## non-crystalline SiO<sub>2</sub> with 4.1 surface OH groups per square nanometer, MoCl5 adsorbed on a full inhibitor layer of (dimethylamino)dimethyl(octyl)silane (bound by SiMe2(nOct)(NMe2) + H* → SiC10H23* + C2H7N; 2.8 per nm²), surface cell area 1.45 nm², p = 10 Pa
transition-state theory on HSE06-D3(BJ)//r2SCAN+rVV10 results
remark: not checked against measurements; one patch of a glass that a learned potential made; the slab has a lower form; with estimated vibrations
base-10 logarithm of the equilibrium fractional coverage of the intact adsorbate at 400 °C, without reactions: -6.2

## TiN (100), bare, MoO2Cl2 adsorbed on a full inhibitor layer of benzaldehyde (bound by benzaldehyde → benzaldehyde*; 2.2 per nm²), surface cell area 1.78 nm², p = 10 Pa
transition-state theory on r2SCAN+rVV10 results
remark: not checked against measurements; its electronic state is in doubt; with estimated vibrations
base-10 logarithm of the equilibrium fractional coverage of the intact adsorbate at 400 °C, without reactions: -0.4